Simulation summary

With DFT-PBEsol, we obtain for orthorhombic La4Zn4SiGe3 (No. 44) a bulk modulus K of 81 GPa. Calculations on the neutral v_Se defect (site 5 of 7) in trigonal Hf2Zr2SSe7 (No. 156) (pure-element reservoirs, 48-atom supercell) with r2SCAN+D3(BJ) yield an energy of formation of 4.26 eV. With HISS, we obtain for the (100) surface plane of orthorhombic K2CuNbSe4 (No. 70) (d_slab = 5.7 Å) a computed band gap E_g of 1.45 eV. Calculations on the Ag_Cu defect (4-fold site) in orthorhombic Y2Cu3GaGe4 (No. 21) (1 out of 9) with PET-OMat-S (machine-learned potential) yield a substitution energy of 0.25 eV.